{"compound": "Ti3Al7", "space_group": "C2/m", "system": "(110) surface, 11.2 Å film", "method": "SCAN+rVV10", "density of states within about 0.2 eV of the Fermi level [states/eV per atom]": 0.462}
{"compound": "platinum cobalt germanide (PtCoGe)", "system": "(010) thin film, about 9 Å thick, orientation given in the ordered crystal's axes, with iridium in place of the outermost cobalt", "method": "HISS", "computed band gap [eV]": 0.0}
{"compound": "CaBiO3", "space_group": "P21/c", "system": "(010) surface, 9.0 Å film", "method": "PBEsol", "computed band gap [eV]": 0.9}
{"compound": "intermetallic Sc8AgGa2", "space_group": "#12", "system": "neutral vacant Sc site (13-fold site), supercell of 33 atoms", "method": "r²SCAN", "remark": "doubtful: a label or description may not fit the structure that was computed", "density of states within about 0.4 eV of the Fermi level [states/eV per atom]": 1.119}
{"compound": "Na2TiTeO6(11-20)", "space_group": "#148", "system": "5.4 Å thick film", "method": "r2SCAN+D3(BJ)-ATM", "ionization energy [eV]": 6.3}
{"compound": "LaScBi2O6", "space_group": "R3", "system": "Si substituting for Bi (site 2 of 2), 1 in 6", "method": "r²SCAN", "mean distance from the doped site to its 6 nearest neighbours [Å]": 1.822}
{"compound": "intermetallic MnCu4In", "space_group": "#186", "method": "HSE06", "computed band gap [eV]": 0.0}
{"compound": "Zn2SeTe", "space_group": "#1", "method": "PBEsol", "computed widest gap near the Fermi level [eV]": 1.001, "computed gap between filled and empty levels [eV]": 1.001, "observed": "ZnSe0.5Te0.5 (alloy, F-43m): band gap 2.12 eV"}
{"compound": "calcium copper iridium oxide (CaCu3Ir4O12)", "space_group": "#204", "system": "substitutional Ga on the Cu site, 1 out of 6", "method": "r²SCAN", "lattice constant a [Å]": 7.439, "mean distance from the doped site to its 4 nearest neighbours [Å]": 1.916, "change in volume per atom [%]": -0.276}
{"compound": "Sc2SbS(11-20)", "space_group": "#160", "system": "9.3 Å thick film", "method": "LDA", "work function [eV]": 4.2}
{"compound": "copper cadmium gallium telluride (CuCd2GaTe4)", "space_group": "#121", "method": "r²SCAN", "mean electron effective mass [m_e]": 0.08}
{"compound": "ZnNbF6", "space_group": "P312", "system": "neutral H interstitial, 24-atom cell", "method": "TM", "density of states within about 0.4 eV of the Fermi level [states/eV per atom]": 0.764}
{"compound": "enargite-type Cu3SbS4", "system": "substitutional Ge on the Sb site, 1 out of 4", "method": "PET-MAD-S 1.6 (machine-learned potential)", "substitution energy [eV]": -1.0}
{"compound": "PdAg8", "space_group": "I4/mmm", "system": "(110) surface, 12.1 Å film", "method": "HISS", "work function [eV]": 4.1}
{"compound": "ruthenium thallium fluoride (RuTlF6)", "space_group": "#166", "system": "(11-20) slab, 11.5 Å thick film", "method": "HSE06", "net magnetic moment [μB/atom]": 0.4}
{"compound": "Al3PAsSb", "space_group": "C2221", "system": "(100) surface, 8.7 Å film", "method": "r²SCAN", "surface energy [J/m2]": 1.2}
{"compound": "gallium aluminum nitride (GaAl2N3)", "space_group": "#9", "method": "PBEsol", "volume [Å³/atom]": 11}
{"compound": "intermetallic CrRh5(10-10)", "space_group": "#189", "system": "4.0 Å thick film", "method": "PBEsol", "work function [eV]": 4.5}
{"compound": "intermetallic Y4Ru3Ni(100)", "space_group": "#139", "system": "4.7 Å thick film", "method": "PBEsol", "surface energy [J/m2]": 1.4}
{"compound": "InHBr(001)", "space_group": "#12", "system": "13.4 Å thick film", "method": "TM", "computed smallest direct gap [eV]": 2.406}
{"compound": "SnTe2", "space_group": "P-3m1", "method": "PBEsol", "lattice constant a [Å]": 4.275, "lattice constant c [Å]": 5.712}
{"compound": "Sc3RuAl3Sn2", "space_group": "P-62m", "method": "r²SCAN", "lattice constant a [Å]": 6.975, "lattice constant c [Å]": 4.185}
{"compound": "intermetallic MoCo2(001)", "space_group": "#63", "system": "8.2 Å thick film", "method": "WC", "work function [eV]": 4.7}
{"compound": "Ca2SiO4(010)", "space_group": "#15", "system": "11.0 Å thick film", "method": "MACE-MPA-0 (machine-learned potential)", "surface energy [J/m2]": 0.7}
{"compound": "intermetallic Ba4CaAl5Sn", "space_group": "#187", "system": "neutral native Ba interstitial, supercell of 33 atoms", "method": "r²SCAN", "largest shift of a host atom [Å]": 2.119}
{"compound": "YScIrNi", "space_group": "F-43m", "method": "PBEsol", "elastic constant C44 [GPa]": 48.05, "Poisson's ratio (Hill average)": 0.355, "longitudinal speed of sound in a polycrystal [km/s]": 4.522, "transverse speed of sound in a polycrystal [km/s]": 2.143, "elastic Debye temperature [K]": 276.7}
{"compound": "intermetallic HfTa2Nb2(0001)", "space_group": "#166", "system": "9.5 Å thick film", "method": "BEEF-vdW", "work function [eV]": 4.2}
{"compound": "titanium tin sulfide (TiSn2S6)", "space_group": "#148", "system": "2D sheet, 1L", "method": "MVS", "electron affinity [eV]": 6.3}
{"compound": "Ga3Al2P2Sb3", "space_group": "#8", "method": "PBEsol", "mean electron effective mass [m_e]": 0.25}
{"compound": "intermetallic BaInBi4", "space_group": "#216", "system": "substitutional Sb on the Bi site, doped with 25% antimony", "method": "WC", "remark": "doubtful: the cells may differ in a second way, such as a distortion that only some of them made, so their differences needn't come from the stated change", "reflectance at 589 nm [%]": 65.69, "refractive index at 589 nm": 2.411, "extinction coefficient at 589 nm": 4.059, "refractive index at 193 nm": 0.588, "extinction coefficient at 193 nm": 1.836}
{"compound": "Hf2BN", "space_group": "#63", "system": "neutral vacant Hf site (7-fold site), supercell of 32 atoms", "method": "r²SCAN", "density of states within about 0.4 eV of the Fermi level [states/eV per atom]": 0.272}
{"compound": "6R-TaS2", "space_group": "R3m", "system": "Lu substituting for Ta (site 1 of 2), 1 in 8", "method": "r2SCAN+D3(BJ)", "density of states within about 0.4 eV of the Fermi level [states/eV per atom]": 0.420}